Calculated properties

compound & symmetry & method & result \\
\hline
GdCrF6 & R-3, no. 148 & r2SCAN+U & electron density of states mass 15 m_e; effective density of conduction states at 300 K 1.5e+21 per cm³; distance to the next conduction band of its spin 0.00 eV; distance to the conduction bottom of the other spin 0.84 eV; hole mass 21 m_e; hole density of states mass 23 m_e \\
FePdSb4 & P2/m, no. 10 & DFT (r2SCAN) & states at the Fermi level 0.22 per eV per atom \\